Crystal, Symmetry, Method, Remark, Excess enthalpy over a mechanical mixture of Cccm BaAl2Se2Te2 and Cccm CaAl2Se2Te2 [meV per atom]
orthorhombic ordered Ba0.5Ca0.5Al2Se2Te2, #21, HSE06, doubtful: the cell and its end members may not have kept one structure, 2.072